First-principles data

InNb3Zr2 (P4/mmm, no. 123) by r2SCAN with the coupling to phonons -> Sommerfeld coefficient γ in r2SCAN 32.25 mJ/(mol K²)
Pd3BH (R3c, no. 161) by r2SCAN with the coupling to phonons -> Sommerfeld coefficient γ in r2SCAN 4.09 mJ/(mol K²)
Nb2TiC3 (C2/m, no. 12) by r2SCAN with the coupling to phonons -> Sommerfeld coefficient γ in r2SCAN 7.55 mJ/(mol K²)
PrPd4Te2 (P42/mnm) by r2SCAN with the coupling to phonons -> Sommerfeld coefficient γ in r2SCAN 15.57 mJ/(mol K²)
ReMo4Si3 (I4/mcm, no. 140) by r2SCAN with the coupling to phonons -> Sommerfeld coefficient γ in r2SCAN 23.20 mJ/(mol K²)
Ir2Tb3Li (P-3m1, no. 164) by r2SCAN with the coupling to phonons -> Sommerfeld coefficient γ in r2SCAN 7.22 mJ/(mol K²)
Zr6NbN8 (Fm-3m) by r2SCAN with the coupling to phonons -> Sommerfeld coefficient γ in r2SCAN 20.72 mJ/(mol K²)
Nb2Ti3CN4 (P-3m1, no. 164) by r2SCAN with the coupling to phonons -> Sommerfeld coefficient γ in r2SCAN 10.50 mJ/(mol K²)